DFT results

Within DFT (r2SCAN), Al₃TiN₄ (space group Pm-3m) is found to have a permittivity at 633 nm (ε1) of 0.61 and a permittivity at 633 nm (ε2) of 0.28.